First-principles data

| formula | symmetry | case | functional | remark | result |
|---|---|---|---|---|---|
| FeRu₂Si | Fm-3m | lattice fixed to that of Ru₂GeSi | LDA | doubtful | density of states within about 0.2 eV of the Fermi energy 0.873 states/eV per atom |
| B₂NP | Ima2 | - | PBEsol | doubtful: the gap is so narrow that the bands may be inverted | hole effective mass m_h* harmonically averaged over directions 0.302 m_0 |